Calculated properties

With r2SCAN, we obtain for tetragonal Ca1 Cu4 Zn4 in I4/m, No. 87 an occupation n_3d per Cu atom of 9.8, a mean energy of the filled copper 3d states measured from the Fermi level of -3.23 eV, an occupation n_3d per Zn atom of 10 and a mean energy of the filled zinc 3d states measured from the Fermi level of -7.49 eV.